Simulation summary

crystal	system	functional	remark	energy gain per atom on clustering of isolated adatoms (positive if clustering is favorable) [eV]	single-atom removal energy, referenced to an isolated adatom on the surface [eV]	E/atom above the bulk metal [eV]	mean adsorption energy per atom relative to free atoms (positive = exothermic) [eV]
2-atom W cluster on clean beta-phase Si₃N₄(0001)	lowest-lying isomer found, unreacted with the support	rev-vdW-DF2	the same calculation in r2SCAN+rVV10 missed its lab check; an atom lies within the surface; rests on an intact structure that is metastable against reacting with the surface; the surface is metastable, as it has a lower form	0.23	0.46	1.44	7.29
a 2-atom Cu cluster on bare GaAs(110)	lowest form found, unreacted with the surface	rev-vdW-DF2	the same calculation in r2SCAN+rVV10 missed its lab check; an atom lies within the surface; a cluster reacted with the surface in this method	0.57	1.14	0.94	2.66